AlN, complex formed by C on the N site and interstitial H (C_N–H_i), charge -1, spin 1/2, about Cs symmetry, nucleus: Al with 4 N at 1.85 to 1.90 Å, 4.06 Å from the atom with the most spin, mean of 2 alike; r2SCAN on HSE06 geometries (remark: this charge is never the stable one); e²qQ/h of ²⁷Al: -2.91 MHz; net spin within the atom's Voronoi cell: 0.005 electrons
theta-Al2O3, Al-site vacancy (V_Al), charge -2, spin 1/2, on the Al site with 4 O at a mean 1.77 Å, about Cs symmetry, nucleus: Al with 4 O at 1.73 to 1.77 Å, 3.18 Å from the atom with the most spin; DFT-HSE06; e²qQ/h of ²⁷Al: -5.65 MHz; asymmetry parameter η: 0.62; net spin within the atom's Voronoi cell: -0.001 electrons